(2×1) phase of Cl-covered Ge(001), reaction H2(g) + Cl* → H* + HCl(g) (exchange with a surface group; the two bonds swap partners) at a surface Ge atom, 2.56 nm² supercell
functional: r2SCAN+rVV10
H-Ge distance at the transition state (a bond that the reaction forms): 1.85 Å
H-Cl distance at the transition state (a bond that the reaction forms): 1.88 Å
H-H distance at the transition state (a bond that the reaction breaks): 0.85 Å
Ge-Cl distance at the transition state (a bond that the reaction breaks): 2.82 Å
lower bound on the transition state's imaginary frequency: 587 cm-1